First-principles data

SCAN+rVV10 gives the neutral hydrogen interstitial in MnCr2GeS6 in R3, #146 (vs. pure elements, 30 atoms/cell) (remark: doubtful: it includes the strain energy of another functional's geometry) a formation energy of 0.3 eV.